First-principles data

Compound & Space group & Method & Calculated VBM–CBM gap [eV] \\
\hline
AgZn2InTe4 & I-42m & HSE & 1.53 \\
Ag2AsSe3 & P-1 & r²SCAN & 0.31 \\
monoclinic LiYO2 & - & HSE & 5.79 \\
ScAlSe3 & #40 & HSE & 2.39 \\
CsLiCd3O4 & #8 & r²SCAN & 1.43 \\
Ba3CaRu2O9 & #194 & HSE & 2.74 \\
CaCu2Zn9 & #141 & HSEsol & 0.00 \\
LaCF & C2/m & TASK & 0.00 \\